{"compound": "orthorhombic NiCa2LiN2", "space_group": "Pmmm, #47", "method": "DFT (r2SCAN)", "volume per atom [Å^3/atom]": 15.1}
{"compound": "hexagonal MnTiB4", "space_group": "P6/mmm, #191", "method": "DFT (r2SCAN)", "volume per atom [Å^3/atom]": 8.2}
{"compound": "monoclinic Zr5O2", "space_group": "C2/c, #15", "method": "DFT (r2SCAN)", "volume per atom [Å^3/atom]": 17.1}
{"compound": "rhombohedral Fe2BeZnSi2O8", "space_group": "R3, #146", "method": "r²SCAN+U", "volume per atom [Å^3/atom]": 11.7}